DFT results

aluminum trichloride [C2/m, monoclinic], +2.4% biaxial strain in the (001) plane, other dimensions held; HSE06@PBE; calculated smallest direct gap: 6.610 eV
Ta$_{6}$GeSi [Pm$\bar{3}$], biaxially strained by -2% in the (001) plane; DFT-LDA; calculated band gap: 0.00 eV
CdSnBr$_{6}$ [R3]; PBE+D3(BJ) (remark: without LO-TO splitting); highest zone-center phonon frequency: 207 cm⁻¹
Li$_{2}$IBr [P4/mmm]; RPBE; mean electron effective mass: 0.34 electron masses
GeSi$_{7}$ [Amm2]; PET-OMat-S (machine-learned potential); formation energy: 0.01 eV per atom
Li$_{2}$BiSbO$_{6}$ [P4/m], at 3 GPa; DFT (PBE); change in volume: -2.440 %
B$_{3}$AlP$_{4}$ [P$\bar{4}$m2]; MACE-MPA-0 (machine-learned potential); formation energy: -0.30 eV per atom
GeSc$_{2}$Sb$_{2}$Te$_{7}$ [P3m1]; rev-vdW-DF2 (remark: doubtful); mean electron effective mass: 1.98 electron masses